Simulation summary

Calculations on Rb3La3NpS8 (R-3m, no. 166) with r2SCAN+rVV10 shifted to the HSE06 gap yield a refractive index at 589 nm (E ⊥ c) of 2.11 and an index of refraction along c at a wavelength of 589 nm of 1.97.